According to PET-OMat-S+D3(BJ) (machine-learned potential), ordered GaTe<sub>0.125</sub>Se<sub>0.875</sub> (P3m1) has an atomic volume of 25.2 A^3/atom.